Calculations on one impact of a neutral 25 eV Cl atom on bare TiN(100) slab (normal incidence, impact line 1.08 Å from a top N atom and 1.12 Å from a Ti atom 0.2 Å below the top, slab at 0 K) with r2SCAN molecular dynamics (remark: the total energy wasn't well conserved; one trajectory, not a mean) yield a highest single-atom titanium recoil energy in the target of 8.65 eV and a highest single-atom nitrogen recoil energy in the target of 3.31 eV.